Simulation summary

When the neutral Si vacancy in SrSi2-type BaSi2 (48-atom host supercell) is calculated with DFT-PBEsol, the calculated gap between filled and empty levels is 0.000 eV.

When trigonal Sn5Ge7Si4 (P3m1) is calculated with vdW-DF3-opt1, the calculated gap between filled and empty levels is 0.000 eV.

When a Ga atom occupying a Cd lattice site in rhombohedral UCdO4 (R-3m) (1/4 substitution) is calculated with PBEsol+U+D4, the calculated gap between filled and empty levels is 1.776 eV.

We ran DFT-PBEsol on trigonal GaAl3B2As6 (P3m1) and found that its calculated gap between filled and empty levels is 0.181 eV.